[PBEsol] calcium bismuth oxide (CaBi₂O₄) in Fdd2: bulk modulus B0 = 92 GPa
[r2SCAN] TiCrIrZn intermetallic in F-43m: bulk modulus B0 = 185 GPa
[LDA] RhNiCu4 in P4/mmm: bulk modulus B0 = 226 GPa
[EAM (force field)] Ni₆Cu₇Al intermetallic in Amm2: bulk modulus B0 = 105 GPa
[PBEsol] zirconium iron antimonide (ZrFeSb) in P6₃mc: bulk modulus B0 = 138 GPa
[PET-OMAD-S (machine-learned potential)] La₄PdPSeS in P2/m: bulk modulus B0 = 75 GPa
[PBEsol] ScPO₃ in R3m: bulk modulus B0 = 92 GPa
[PBEsol] titanium niobium silicide (TiNb₂Si₆) in C222: bulk modulus B0 = 177 GPa